Computed values

Q: What does r2SCAN+rVV10 give for an F atom (bonded to 2 Al of the surface) of reacted XeF2 (split into Xe (with no bond to the surface) and 2 × F (on Al)) on a-Al2O3 with OH coverage of 7.2 nm⁻² (adsorbed at a surface density of 0.90 × 10¹⁴ per cm²) (remark: one small patch, and a learned potential made the glass; the surface is metastable, as it has a lower form; other products may be lower)?
A: The shortest F–Al bond length to the surface is 1.78 Å, the largest F(adsorbate)–Al(surface) bond distance is 2.12 Å and the height h above the top non-H atom of the adsorbate-free slab is -1.5 Å.

Task: estimate the r2SCAN+rVV10 result for tetraisopropoxohafnium adsorbed on bare Ru(0001) (1.57 nm² cell).
Answer: μ_cell(after adsorption) − μ_cell(before adsorption), positive for the positive end outward 1.16 e Å, Δφ on adsorption -1.35 eV, ZPE correction to the adsorption energy -0.08 eV and adsorption entropy from harmonic vibrational frequencies at 250 °C and 1 bar -277 J/(mol K)

Q: What does LDA on r2SCAN+rVV10 geometries give for a free-standing (111) film of 2 cation layers cut from polar orthorhombic (Pca21) HfO2 (polar axis c, bare) (remark: not checked against measurements; includes the effect of the field from its faces' net charge)?
A: The surface excess energy per unit area relative to the parent crystal, averaged over both sides is 1.526 J/m2 and the ΔE vs. bulk monoclinic (P21/c) is 1117.8 meV per cation.

Task: estimate the ωB97M-V//ωB97X-D3(BJ) result for the complex of Rh(CH2CHCH2)2I with Al(CH2CHCH2)I2 formed when Rh(CH2CHCH2)3 and AlI3 exchange ligands in the gas phase (spin singlet) (remark: not checked against measurements).
Answer: H − H(separated reactants) at 298 K -112.1 kJ mol⁻¹

Task: estimate the rev-vdW-DF2 result for the reaction MoCp(CO)* → Mo(CO)* + (Cp)* on Mo(110) (remark: this method puts whole depositions too far uphill; close to its periodic image, so may depend on the cell's size).
Answer: reaction energy with each species adsorbed separately 0.33 eV

Task: estimate the GGA-PBEsol result for Hf0.5Zr0.5O2:La (Pca2₁, 6.25% cation-site substitution, 1.56% of O sites vacant for charge balance) ((111) film, -1% epitaxial strain, one Hf15Zr15La2O63 SQS supercell) (remark: not checked against measurements).
Answer: unit-cell edge length a 5.244 Å, lattice constant b 5.045 Å and c lattice parameter 5.095 Å

Q: What does ωB97X-D3(BJ) give for the reactant complex of the gas-phase oxidative addition MoBr4 + SiH4 → MoH(SiH3)Br4 (triplet)?
A: The S − S(separated reactants) at 298 K and 1 bar is -122.3 J/(mol K), the sum of Hirshfeld charges on the atoms of the first reactant is -0.05 e and the net spin population (α − β) on the first reactant moiety is 1.97.

Q: What does PBEsol on rescaled r2SCAN geometries give for H trapped at a vacancy of N in TaN (P-62m) (remark: not checked against measurements)?
A: The log10 of the vacancy-to-host-atom ratio at which half of the hydrogen is trapped at 100 °C is -11.7, the log10 of the vacancy-to-host-atom ratio at which half of the hydrogen is trapped at 400 °C is -6.9 and the log10 of the vacancy-to-host-atom ratio at which half of the hydrogen is trapped at 800 °C is -4.7.

Q: What does r²SCAN give for a Si DB (Ge, O and Si back bonds) + S near the interface of HfO2/SiO2 with Si0.75Ge0.25(001) pseudomorphic to Si (0.6 Å below interface 1 on the Si0.75Ge0.25 side, top SiO2/Si0.75Ge0.25(001) interface) (remark: one site in one model; shallow levels aren't counted; a lower structure may be missing)?
A: The lowest-energy charge state with the Fermi level at the Si0.75Ge0.25 valence band edge is 0.00 e and the charge state with the lowest formation energy for E_F at the CBM of Si0.75Ge0.25 is -1 e.

Q: What does RPBE//rev-vdW-DF2 give for the reaction CH3CHC* → CH2CHC* + H* on Al-terminated RuAl(100)?
A: The activation barrier relative to the adsorbed reactant is 1.38 eV.

Task: estimate the r2SCAN+rVV10 result for tricarbonyl(trimethylenemethane)ruthenium adsorbed on a full inhibitor layer of hexafluoroacetylacetone (enol) (bound by Hhfac → C5HO2F6* + ½ H2; 2.7 per nm²) on clean Cu(111) surface (in-plane cell area 1.48 nm²).
Answer: closest approach of the molecule's H to any inhibitor F atom 2.53 Å, precursor Ru height relative to the top of the undisturbed layer (highest heavy atom) 2.5 Å and Bader charge of the adsorbate 0.02 e

Task: estimate the RPBE//rev-vdW-DF2 result for the elementary step Mo(NH)(OH)* → Mo(NH)* + OH* on the Mo/N termination of β-Mo2N(001) (remark: the program warned about an electronic state).
Answer: activation barrier relative to the adsorbed reactant 1.52 eV

Task: estimate the LAK on r2SCAN geometries result for a Ga atom (bonded to 4 O; 2.83 Å from the defect) at interstitial H (charge -1; as H on metal; nearest metals Ga at 1.6 Å, Zn at 2.0 Å, Ga at 2.8 Å, In at 3.0 Å and Ga at 3.3 Å) in am-InGaZnO4 (remark: such values missed their lab check; a learned potential made the glass; usually not the lowest form at this charge; includes a lasting rearrangement of the glass).
Answer: C_Q(⁷¹Ga) -17.2 MHz

Task: estimate the transition-state theory with Eckart tunneling on ωB97M-V//ωB97X-D3(BJ) result for gas-phase silyl group transfer between Rh(CH2CHCH2)3 and SiHCl3 producing Rh(CH2CHCH2)2(SiCl3) and CH3CHCH2 (remark: not checked against measurements).
Answer: log10(k_∞/cm³ molecule⁻¹ s⁻¹) at 100 °C -19.1, log10(k_∞/cm³ molecule⁻¹ s⁻¹) at 200 °C -18.3, log10(k_∞/cm³ molecule⁻¹ s⁻¹) at 300 °C -17.7 and log10(k_∞/cm³ molecule⁻¹ s⁻¹) at 400 °C -17.4

Q: What does HSE06-D3(BJ)//r2SCAN+rVV10 give for the reaction O-H* + Ir(EtCp)(cod) → O-Ir(cod)* + EtCpH (first ligand exchange; cod = 1,5-cyclooctadiene) on low-cristobalite SiO2(101) with 4.9 single silanol groups per square nanometre (in-plane supercell area 1.63 nm²) (remark: not checked against measurements)?
A: The adsorption energy of the reactant before it reacts (negative values mean binding) is -1.04 eV, the energy of the separated products relative to the separated reactants is 1.50 eV, the energy of reaction from isolated reactants to isolated products, at the best site identified is 0.82 eV, the pre-desorption reaction energy, from separated reactants to adsorbed products is 0.05 eV and the desorption energy of the gas-phase product is 1.45 eV.

Task: estimate the a mean-field microkinetic model on rev-vdW-DF2 (worse than guessing on published processes) result for thermal ALD of Mo3Si on Si-terminated Mo3Si(110) from MoF5, then Si2Cl6, then H2 (doses: 10 Pa for 2 s then 100 Pa for 10 s then 100 Pa for 10 s, with 5 s purges) (remark: this model missed its lab check; growth from the precursor alone may be false; saturation is unsure, as dense layers rebuild the surface; self-limited growth, off the film's composition; not yet steady; the outcome rests on a by-product's vapour pressure, which is very unsure).
Answer: net Mo growth per cycle at 100 °C 0.27 atoms/nm² and net Si growth per cycle at 100 °C 0.00 atoms/nm²

Task: estimate the B2GP-PLYP-D3(BJ)//ωB97X-D3(BJ) result for the gas-phase dissociative ionization e⁻ + RhCp(C2H4)2 → RhCp(C2H4)⁺ + C2H4 + 2 e⁻ (remark: not checked against measurements).
Answer: reaction threshold energy from thermochemistry at 0 K 8.57 eV

Q: What does r2SCAN+rVV10 give for the reaction Si-O + HF → Si-F + H-O of one molecule with one Si-O bond in amorphous SiO2 containing one OH for every six silicon atoms (simulated as Si36O75H6) (after reaction at a typical 1.62 Å bond between the Si under attack (4 O neighbors) and the leaving O (2 Si neighbors, bond angle 131°)) (remark: the glass is a bond-switching model; the attacked bond doesn't fully break)?
A: The net Bader charge of the silicon atom under attack is 3.28 e, the Bader effective charge of the departing O atom is -1.53 e, the QTAIM charge of the molecule's F atom is -0.86 e and the Bader charge q(H) of the transferred atom is 0.69 e.

Q: What does RPBE//rev-vdW-DF2 give for the reaction Ni(CH3N(CH3)CH2C(CH3)O)* → Ni* + CH3N(CH3)CH2C(CH3)O* on Ni-terminated δ-Ni2Si(100) (axes b < a < c) (remark: this method puts whole depositions too far uphill)?
A: The reaction energy with each species adsorbed separately is 0.02 eV.

Q: What does transition-state theory with Eckart tunneling on PBE0-D3(BJ)//ωB97X-D3(BJ) give for the homogeneous gas-phase protolytic reaction between SiHCl3 and HI producing SiHCl2I and HCl (remark: the same calculation in ωB97M-V missed its lab check on rates)?
A: The log10(k_∞/cm³ molecule⁻¹ s⁻¹) at 100 °C is -33.5, the log10(k_∞/cm³ molecule⁻¹ s⁻¹) at 200 °C is -29.1, the log10(k_∞/cm³ molecule⁻¹ s⁻¹) at 300 °C is -26.2 and the log10(k_∞/cm³ molecule⁻¹ s⁻¹) at 400 °C is -24.2.

Q: What does rev-vdW-DF2 on r2SCAN+rVV10 geometries give for the reaction Si-H + H2O → Si-OH + H2 of one molecule with one Si-H bond in amorphous silicon nitride with 20 at.% incorporated H (SiN:H, simulated as Si44N62H26) (for a single site chosen for its low-energy product, bond length 1.48 Å, the Si under attack bound to 1 H and 3 N and the departing H to 1 Si) (remark: the same calculation in r2SCAN+rVV10 missed its lab check on reaction energies; the glass is a bond-switching model)?
A: The ΔE_rxn (vs. free molecule + empty glass, by-product removed to the gas phase, negative = favourable) is -1.35 eV.

Task: estimate the r²SCAN result for an O atom (bonded to 1 In, 1 Ga and 2 Zn; 3.62 Å from the defect) at interstitial H (charge +1; as a hydroxyl; nearest metals Zn at 2.3 Å, Zn at 2.3 Å, Zn at 2.5 Å, In at 2.6 Å and In at 2.7 Å) in amorphous In-Ga-Zn-O (In:Ga:Zn = 3:1:2) (remark: such values missed their lab check; a learned potential made the glass).
Answer: electric quadrupole coupling constant C_Q of the O-17 nucleus -3.76 MHz and electric field gradient asymmetry parameter 0.58

Q: What does r²SCAN give for fluorine substituting for oxygen in amorphous indium zinc oxide with In:Zn = 1:3 (charge +1, as a fluoride ion, with F bonded to In at 2.17 Å, Zn at 2.18 Å, In at 2.25 Å) (remark: a learned potential made the glass)?
A: The highest harmonic frequency from a partial Hessian of the defect atoms only is 358 cm^-1 and the QTAIM charge of that F atom is -0.80 e.

Q: What does PBEsol ΔSCF on r2SCAN geometries give for a Ge dopant on an Al site next to a N interstitial in w-aluminum nitride (charge -2, atom: Ge with 4 N at 1.76 to 1.91 Å, part of the defect) (remark: such values missed their lab check)?
A: The Ge 2p XPS chemical shift vs. Ge on the Al site (q = +1) is -1.98 eV.

Task: estimate the GGA-PBEsol result for the band of the bend of GeH bonded to Cl and two Si (the higher in wavenumber of 2 such; one mode per cell) at the reacting site before the step Cl* + H* → HCl(g) (with one atom from each of two neighbouring top atoms that aren't dimerised (GeH-Cl and GeH-H); each site atom also has an outer H) on Si (001) (2×1 phase, H-capped elsewhere) (2.4 nm² per periodic cell) (remark: not checked against measurements).
Answer: infrared band strength per cell for out-of-plane polarisation 6.9 km/mol

Task: estimate the CCSD(T)//ωB97X-D3(BJ) result for the gas-phase dissociation CFClBr2 → CFBr2 + Cl (remark: not checked against measurements).
Answer: D_0 3.16 eV

Q: What does PBE0-D3(BJ)/SMD//B3LYP-D4 give for the aqueous cleavage of the Si-N bond of Si(NH2)F2-NH2 (a cluster model of silicon nitride) by acid hydrolysis with H3O⁺ (3 further explicit waters, etchant at 1 mol/L, associative path) (remark: this method missed its lab check)?
A: The Gibbs energy of the Si–O bond-forming transition state TS4 referenced to infinitely separated reactants at 25 °C is -42.7 kJ mol⁻¹, the Gibbs free energy of the fifth intermediate (adduct) relative to the separated reactants at 25 °C is -74.2 kJ mol⁻¹, the Gibbs energy of the fifth transition state relative to the separated reactants (Si-N breaks and H transfer, 25 °C) is -14.4 kJ/mol and the ΔG of the product complex vs. separated reactants (25 °C) is -112.8 kJ mol⁻¹.

Task: estimate the LAK on r2SCAN geometries result for interstitial H (charge 0; as H on metal; nearest metals In at 2.0 Å, In at 2.1 Å, Zn at 3.1 Å, In at 3.2 Å and In at 3.5 Å) in amorphous In-Zn-O with In:Zn = 5:1 (remark: not checked against measurements; a learned potential made the glass; the structure isn't a minimum in HSE06; this form is never the stable one in HSE06).
Answer: root-mean-square width of the entire electron spin resonance spectrum arising from indium, gallium and hydrogen hyperfine interactions 45.4 mT, RMS field spread σ_B of the whole In, Ga and H EPR hyperfine pattern about its center of gravity (largest single-nucleus contribution excluded) 31.9 mT and PR_spin (fraction of cell, ≈170 atoms) 0.036

Q: What does r²SCAN give for interstitial H at the Σ3 (112)[1-10] symmetric tilt grain boundary in CsCl-type IrAl (most stable interstitial site, one solute atom per 0.88 nm²) (remark: not checked against measurements)?
A: The segregation energy relative to an interstitial site in bulk IrAl (negative = favourable) is -1.05 eV.

Q: What does PBEsol ΔSCF on r2SCAN+rVV10 geometries give for a Si atom (in SiH3; bonded to 3 H, and to N of the surface) of reacted SiH4 (split into SiH3 (on N and Si) and H (on Si)) on pristine β-Si3N4(0001) (adsorbed at a surface density of 0.67 × 10¹⁴ per cm²) (remark: its lab check passed, but had no case like this; the surface is metastable, as it has a lower form; other products may be lower)?
A: The Si 2p3/2 core-level binding energy (CLBE, from the surface's pre-adsorption vacuum level, aligned to one measured peak) is 107.36 eV and the Si 2p3/2 CLS relative to the substrate component is 0.64 eV.

Task: estimate the r2SCAN+rVV10 result for MoOCl4 adsorbed on the bare (110) facet of W (coverage 0.88 per nm², reacted: split into MoCl2 (on W), O (on W) and 2 × Cl (on W), 1 Mo-O and 2 Mo-Cl bonds opened).
Answer: nonlocal dispersion contribution to the adsorption energy -0.94 eV

Task: estimate the CCSD(T)//ωB97X-D3(BJ) result for gas-phase ZrCl2Br2 fragmenting into ZrCl2Br and atomic bromine (remark: not checked against measurements).
Answer: D_0 4.19 eV